First-principles data

Q: What does PBEsol give for Al₉Nb₂Ta (100) in C2/m, monoclinic (4.3 Å thin film)?
A: The work function φ is 4.26 eV.

Task: estimate the r²SCAN+rVV10 result for the (110) surface of Ti2CoGa in P4/mmm (7.8 Å film).
Answer: work function φ 4.31 eV

Task: estimate the mBEEF result for IrMnSrP₂ (100) in I4̄m2, tetragonal (7.9 Å thin film) (remark: doubtful).
Answer: work function φ 3.88 eV

Q: What does r²SCAN give for the (110) surface of Co2Si in Pnma (4.4 Å film)?
A: The work function φ is 4.60 eV.

Task: estimate the r²SCAN result for GaCuPdIr (110) in F4̄3m, cubic (8.4 Å thin film).
Answer: work function φ 4.97 eV

Task: estimate the HISS+SOC result for a (001) film of RhPt2Bi4 (about 12 Å thick (on the ordered crystal's own axes), with Sb for the outermost Bi).
Answer: work function φ 4.76 eV

Q: What does PBEsol give for GaCuAu₂Sc₄ (112̄0) in R3̄m, rhombohedral (11.7 Å thin film)?
A: The work function φ is 3.78 eV.

Task: estimate the HSEsol result for Pd₂TiZr (110) in P4/mmm, tetragonal (8.7 Å thin film).
Answer: work function φ 3.90 eV

Task: estimate the PBEsol result for InRu₄Hf₅ (110) in P4/mmm, tetragonal (6.7 Å thin film).
Answer: work function φ 4.38 eV

Q: What does PBEsol give for the (010) surface of RuIrCo4 in Amm2 (3.9 Å film)?
A: The work function φ is 4.64 eV.

Task: estimate the r²SCAN result for CoIrTa₄ (101) in P4/mcc, tetragonal (3.9 Å thin film).
Answer: work function φ 4.20 eV

Task: estimate the r²SCAN result for the (11-20) surface of SrAg2Zn in R-3m (9.1 Å film).
Answer: work function φ 3.50 eV

Q: What does LDA give for PtTa (101) in P4/mmm, tetragonal (13.8 Å thin film)?
A: The work function φ is 5.13 eV.

Q: What does mBEEF give for Al₂ZnLa₄ (101̄1) in R3̄m, rhombohedral (8.9 Å thin film)?
A: The work function φ is 2.99 eV.

Q: What does PBEsol give for Co₃Nb (100) in Pmmn, orthorhombic (8.2 Å thin film)?
A: The work function φ is 4.83 eV.

Q: What does PBEsol give for ZnPd₄Ti₄ (001) in I4/mmm, tetragonal (7.6 Å thin film)?
A: The work function φ is 4.15 eV.

Task: estimate the r²SCAN result for Zn₃Cu₂Ta (110) in P4/mmm, tetragonal (4.0 Å thin film).
Answer: work function φ 4.36 eV

Task: estimate the HISS+SOC result for Ni₄Mo (101) in I4/m, tetragonal (6.0 Å thin film).
Answer: work function φ 4.68 eV

Task: estimate the rVV10 result for a sheet of Ta2S in P4/nmm (2 layers).
Answer: work function φ 4.02 eV

Task: estimate the HSE06 result for PtBaGe₃ (100) in I4mm, tetragonal (9.1 Å thin film).
Answer: work function φ 3.81 eV

Task: estimate the PBEsol result for ZnZr₅ (110) in P4/mmm, tetragonal (4.5 Å thin film).
Answer: work function φ 3.99 eV

Q: What does SG4 give for GaRh₂CaGe (100) in I4mm, tetragonal (8.3 Å thin film)?
A: The work function φ is 4.03 eV.

Q: What does HSE06 give for ZnRhCa (110) in Pnma, orthorhombic (11.1 Å thin film)?
A: The work function φ is 3.13 eV.

Q: What does HSE06 give for In₂CuAg₂Au₃ (010) in Cm, monoclinic (4.5 Å thin film)?
A: The work function φ is 4.62 eV.